DFT results

Within PBEsol on HSE06 geometries, interstitial H (charge +1; 6.9 Å into the amorphous InGaZn4O7 from the interface; nearest its centre are H at 0.0 Å, O at 1.0 Å and O at 2.1 Å) in a stack of amorphous Al2O3 on an amorphous InGaZn4O7 substrate (remark: atoms' shifts narrowly missed their lab check; one small model of the interface; atoms move off their sites) is found to have an initial-state O 1s binding-energy shift caused by the defect (one atom 1.0 Å from the defect's centre) of 1.10 eV, an initial-state O 1s binding-energy shift caused by the defect (one atom 2.1 Å from the defect's centre) of 0.22 eV, an initial-state O 1s binding-energy shift caused by the defect (one atom 2.3 Å from the defect's centre) of 0.21 eV, an initial-state Zn 2p binding-energy shift caused by the defect (one atom 2.5 Å from the defect's centre) of 0.16 eV, an initial-state In 3d binding-energy shift caused by the defect (one atom 2.6 Å from the defect's centre) of -0.19 eV and an initial-state O 1s binding-energy shift caused by the defect (one atom 2.7 Å from the defect's centre) of 0.36 eV.

Interstitial O (charge -1; spin moment 1 μB; 4.1 Å into the amorphous SiO2 from the interface; nearest its centre are O at 0.0 Å, Si at 1.6 Å and Si at 1.6 Å) in a stack of SiO2/Si(001) (biaxial strain: 1.5%, compressive) was studied in PBEsol on HSE06 geometries (remark: atoms' shifts narrowly missed their lab check; one small model of the interface; includes a wider rearrangement of the stack; atoms move off their sites; a lower structure may be missing), where its initial-state O 1s binding-energy shift caused by the defect (one atom 3.6 Å from the defect's centre) equals -0.07 eV, its initial-state O 1s binding-energy shift caused by the defect (one atom 3.7 Å from the defect's centre) equals -0.22 eV and its initial-state Si 2p binding-energy shift caused by the defect (one atom 3.7 Å from the defect's centre) equals -0.13 eV.

Within PBEsol on HSE06 geometries, an O vacancy with added 2 H (charge 0; 2.2 Å into the amorphous Al2O3 from the interface; nearest its centre are H at 1.2 Å, Al at 1.7 Å and O at 1.8 Å) in a stack of amorphous Al2O3 on an amorphous SiO2 substrate (remark: atoms' shifts narrowly missed their lab check; one small model of the interface) is found to have an initial-state O 1s binding-energy shift caused by the defect (one atom 4.5 Å from the defect's centre) of -0.07 eV.

Within PBEsol on HSE06 geometries, an O vacancy with added N (charge +1; 7.0 Å into the amorphous In3GaZn2O8 from the interface; nearest its centre are N at 0.0 Å, O at 1.5 Å and In at 2.2 Å) in a stack of amorphous Al2O3 on an amorphous In3GaZn2O8 substrate (remark: atoms' shifts narrowly missed their lab check; one small model of the interface; includes a wider rearrangement of the stack) is found to have an initial-state O 1s binding-energy shift caused by the defect (one atom 1.5 Å from the defect's centre) of 1.98 eV, an initial-state In 3d binding-energy shift caused by the defect (mean over 2 atoms 2.2 Å from the defect's centre, the lower in value of 2 sorts there) of 0.07 eV, an initial-state In 3d binding-energy shift caused by the defect (one atom 2.2 Å from the defect's centre, the higher in value of 2 sorts there) of 0.46 eV, an initial-state O 1s binding-energy shift caused by the defect (one atom 2.8 Å from the defect's centre) of -0.10 eV, an initial-state O 1s binding-energy shift caused by the defect (one atom 2.9 Å from the defect's centre) of -0.04 eV and an initial-state O 1s binding-energy shift caused by the defect (one atom 3.0 Å from the defect's centre) of 0.69 eV.

Interstitial H (charge +1; 4.1 Å into the amorphous ZrO2 from the interface; nearest its centre are H at 0.0 Å, O at 1.0 Å and O at 2.3 Å) in a stack of amorphous ZrO2 on an amorphous Al2O3 substrate was studied in PBEsol on HSE06 geometries (remark: atoms' shifts narrowly missed their lab check; one small model of the interface), where its initial-state O 1s binding-energy shift caused by the defect (one atom 3.4 Å from the defect's centre, the higher in value of 2 sorts there) equals 0.13 eV, its initial-state O 1s binding-energy shift caused by the defect (one atom 3.5 Å from the defect's centre) equals 0.20 eV and its initial-state Zr 3d binding-energy shift caused by the defect (one atom 3.6 Å from the defect's centre) equals 0.12 eV.

An O vacancy with added F (charge +1; 0.9 Å into the amorphous Al2O3 from the interface; nearest its centre are F at 0.0 Å, Al at 1.8 Å and Ga at 1.9 Å) in a stack of amorphous Al2O3 on an amorphous InGaZnO4 substrate was studied in PBEsol on HSE06 geometries (remark: atoms' shifts narrowly missed their lab check; one small model of the interface; includes a wider rearrangement of the stack; atoms move off their sites), where its initial-state O 1s binding-energy shift caused by the defect (one atom 3.6 Å from the defect's centre) equals 0.61 eV, its initial-state O 1s binding-energy shift caused by the defect (one atom 3.7 Å from the defect's centre) equals 0.63 eV, its initial-state Al 2p binding-energy shift caused by the defect (one atom 3.7 Å from the defect's centre) equals 0.62 eV and its initial-state O 1s binding-energy shift caused by the defect (one atom 3.8 Å from the defect's centre) equals 0.32 eV.

Interstitial O (charge -2; 2.7 Å into the amorphous HfO2 from the interface; nearest its centre are O at 0.0 Å, Hf at 2.1 Å and Hf at 2.1 Å) in a stack of amorphous HfO2 on an amorphous In3GaZn2O8 substrate was studied in PBEsol on HSE06 geometries (remark: atoms' shifts narrowly missed their lab check; one small model of the interface; includes a wider rearrangement of the stack; atoms move off their sites), where its initial-state O 1s binding-energy shift caused by the defect (one atom 2.9 Å from the defect's centre) equals -0.22 eV, its initial-state O 1s binding-energy shift caused by the defect (one atom 3.0 Å from the defect's centre, the lower in value of 2 sorts there) equals -0.45 eV, its initial-state O 1s binding-energy shift caused by the defect (one atom 3.0 Å from the defect's centre, the higher in value of 2 sorts there) equals -0.20 eV, its initial-state Hf 4f binding-energy shift caused by the defect (one atom 3.2 Å from the defect's centre) equals -0.49 eV, its initial-state O 1s binding-energy shift caused by the defect (one atom 3.3 Å from the defect's centre) equals -0.21 eV and its initial-state O 1s binding-energy shift caused by the defect (one atom 3.5 Å from the defect's centre) equals -0.27 eV.

Within PBEsol on HSE06 geometries, an N vacancy (charge +1; 0.6 Å into the GaN from the interface; nearest its centre are O at 0.1 Å, Si at 1.8 Å and Ga at 2.1 Å) in a stack of SiO2/GaN(1-100) stack (remark: atoms' shifts narrowly missed their lab check; one small model of the interface; atoms move off their sites) is found to have an initial-state O 1s binding-energy shift caused by the defect (one atom 0.1 Å from the defect's centre) of 2.93 eV, an initial-state Si 2p binding-energy shift caused by the defect (one atom 1.8 Å from the defect's centre) of 1.33 eV, an initial-state Ga 2p binding-energy shift caused by the defect (mean over 2 atoms 2.1 Å from the defect's centre, the lower in value of 2 sorts there) of 0.85 eV, an initial-state Ga 2p binding-energy shift caused by the defect (one atom 2.1 Å from the defect's centre, the higher in value of 2 sorts there) of 0.92 eV, an initial-state O 1s binding-energy shift caused by the defect (one atom 2.7 Å from the defect's centre, the lower in value of 2 sorts there) of 0.93 eV and an initial-state O 1s binding-energy shift caused by the defect (one atom 2.7 Å from the defect's centre, the higher in value of 2 sorts there) of 1.01 eV.

Within PBEsol on HSE06 geometries, interstitial H (charge +1; 1.4 Å into the amorphous SiO2 from the interface at the Si face (0001) of 4H-SiC; nearest its centre are H at 0.0 Å, N at 1.0 Å and O at 1.9 Å) in a stack of nitrided SiO2 layer on the basal faces of 4H-SiC (remark: atoms' shifts narrowly missed their lab check; one small model of the interface) is found to have an initial-state O 1s binding-energy shift caused by the defect (one atom 3.4 Å from the defect's centre) of 0.87 eV and an initial-state O 1s binding-energy shift caused by the defect (one atom 3.5 Å from the defect's centre) of 0.79 eV.